Calculated properties

| Formula | Space group | System | Theory | Remark | Result |
|---|---|---|---|---|---|
| Nb4O12Sr3 | Im-3 | neutral Sr vacancy defect (VSr), 38-atom cell, from the pure elements | optB88-vdW | doubtful: it includes the strain energy of another functional's geometry | formation energy 4.58 eV |
| InTi2 | P6_3/mmc | - | r2SCAN meta-GGA | - | volume 18.4 Å³/atom |